Crystal; Space group; System; Functional; Remark; Result
ZrRhCuSi2; I-4m2; -; BEEF-vdW; -; D(E) averaged from about 0.2 eV below to about 0.2 eV above E_F 0.483 states/eV per atom
Ba1 K1 O6 Ta2; Fm-3m; -; DFT-LDA; -; D(E) averaged from about 0.2 eV below to about 0.2 eV above E_F 0.164 states/eV per atom
Rh2Ir; Immm; -; r2SCAN meta-GGA; -; "D(E) averaged from about 0.2 eV below to about 0.2 eV above E_F 1.068 states/eV per atom; average Fermi velocity 5.078 10⁵ m/s; isotropic shear modulus μ (Hill approximation) 186.9 GPa; E_Hill 468.1 GPa; Poisson's ratio (Voigt–Reuss–Hill average) 0.252; speed of sound (longitudinal, polycrystalline) 5.972 km/s"
SrPdAuSi2; I-4m2; +1.2% uniaxial strain along [110]; LDA (VWN); -; D(E) averaged from about 0.2 eV below to about 0.2 eV above E_F 0.452 states/eV per atom
Br2 H2 Pt1; Cmmm; -; r2SCAN+D3(BJ); -; "D(E) averaged from about 0.2 eV below to about 0.2 eV above E_F 0.136 states/eV per atom; isotropic shear modulus μ (Hill approximation) 11.13 GPa; E_Hill 28.89 GPa; Poisson's ratio (Voigt–Reuss–Hill average) 0.297"
Ca1 Ga1 Si1 Zn2; I4mm; -; LDA (VWN); -; D(E) averaged from about 0.2 eV below to about 0.2 eV above E_F 0.207 states/eV per atom
Ag1 F6 Pd1 Rb2; Fm-3m; -; HSE06 hybrid DFT; doubtful: a missing or small moment may come from starting with too little spin, or none; D(E) averaged from about 0.2 eV below to about 0.2 eV above E_F 0.348 states/eV per atom
Cd2 Y1; P6/mmm; -; AM05; -; "D(E) averaged from about 0.2 eV below to about 0.2 eV above E_F 0.711 states/eV per atom; average Fermi velocity 5.297 10⁵ m/s; Drude ħω_p (rms average over x, y and z) 5.222 eV; ħω_p,ab 4.557 eV; Drude ħω_p (c-axis component) 6.346 eV; orientation-averaged ρλ product 11.21 10⁻¹⁶ Ω m²"
Au2 Mg1 Mn1 N2 Ni4; I4/mmm; -3% equibiaxial strain in (100), other strain components zero; HSE03; not the ground state; "D(E) averaged from about 0.2 eV below to about 0.2 eV above E_F 0.153 states/eV per atom; spin polarization around the Fermi energy -14.91 %; maximum local spin moment 3.373 Bohr magnetons"
NaCl-type tungsten mononitride; -; -; OFR2; -; "D(E) averaged from about 0.2 eV below to about 0.2 eV above E_F 0.667 states/eV per atom; average Fermi velocity 8.012 10⁵ m/s; energy relative to the WC-type phase 449.9 meV atom⁻¹"
Al1 Y1 Zn2; R-3m; fixed YPd2Al cell; MS-B86bl; -; "D(E) averaged from about 0.2 eV below to about 0.2 eV above E_F 0.405 states/eV per atom; average Fermi velocity 6.380 10⁵ m/s"
As5 In4 Y1; I-4m2; -; optB86b-vdW; -; D(E) averaged from about 0.2 eV below to about 0.2 eV above E_F 0.051 states/eV per atom
MoIr5; Cmmm; at 12 GPa; GAM; -; D(E) averaged from about 0.2 eV below to about 0.2 eV above E_F 0.750 states/eV per atom
In2 O1 Ti6; P-3m1; -; N12; -; D(E) averaged from about 0.2 eV below to about 0.2 eV above E_F 1.162 states/eV per atom
Al4 Rh3 Ru1; P4/mmm; -; OFR2; -; D(E) averaged from about 0.2 eV below to about 0.2 eV above E_F 0.222 states/eV per atom
C2 Nb1 Ti1; R3m; -; TM; -; "D(E) averaged from about 0.2 eV below to about 0.2 eV above E_F 0.480 states/eV per atom; average Fermi velocity 3.200 10⁵ m/s"
Ni2AgAl3; Cmmm; -; optB86b-vdW; -; D(E) averaged from about 0.2 eV below to about 0.2 eV above E_F 0.306 states/eV per atom
Cd1 Pt3; Pm-3m; -; MS-B86bl; -; "D(E) averaged from about 0.2 eV below to about 0.2 eV above E_F 0.894 states/eV per atom; average Fermi velocity 4.445 10⁵ m/s"
Ag3HF2; P-3m1; -; GGA-PBEsol; -; D(E) averaged from about 0.2 eV below to about 0.2 eV above E_F 0.097 states/eV per atom
ZrPdSn; P63mc; -; r2SCAN meta-GGA; -; "D(E) averaged from about 0.2 eV below to about 0.2 eV above E_F 0.246 states/eV per atom; ħω_p,ab 1.895 eV; orientation-averaged ρλ product 65.81 10⁻¹⁶ Ω m²; basal-plane resistivity scaling figure of merit (ρ_0λ) 63.08 10⁻¹⁶ Ω m²"
1T-palladium diselenide; P-3m1; -; GGA-PBEsol; -; "D(E) averaged from about 0.2 eV below to about 0.2 eV above E_F 0.416 states/eV per atom; average Fermi velocity 5.825 10⁵ m/s"
Ge2 Rh2 Ti1; I4/mmm; (001)-plane biaxial strain: +1%; HSE06 hybrid DFT; -; "D(E) averaged from about 0.2 eV below to about 0.2 eV above E_F 0.415 states/eV per atom; strain energy E_s 2.961 meV atom⁻¹; mean biaxial stress (tension positive) 2.679 GPa"
Hf1 Mo2 P4 Ta1; Pmm2; -; WC; -; D(E) averaged from about 0.2 eV below to about 0.2 eV above E_F 0.360 states/eV per atom
Ru2Al3; I4/mmm; -; r2SCAN meta-GGA; -; "D(E) averaged from about 0.2 eV below to about 0.2 eV above E_F 0.244 states/eV per atom; Drude ħω_p (rms average over x, y and z) 4.411 eV; ħω_p,ab 4.963 eV; Drude ħω_p (c-axis component) 3.021 eV; orientation-averaged ρλ product 16.90 10⁻¹⁶ Ω m²; basal-plane resistivity scaling figure of merit (ρ_0λ) 13.66 10⁻¹⁶ Ω m²"